DFT results

At the PBEsol0 level, Ni2GeO4 (nickel orthogermanate) (space group Fd-3m) (-2% (001) biaxial strain) shows a volume of 9.5 Å³/atom.
According to DFT (r2SCAN), SiCO4 (space group P1) has a volume of 11.8 Å³/atom.
According to DFT (r2SCAN), MnZrF6 (manganese hexafluorozirconate) (space group R-3) has a volume of 17.3 Å³/atom.
According to DFT (PBEsol), the magnesium zirconium oxide Mg2ZrO4 (space group Pbam) has a volume of 11.4 Å³/atom.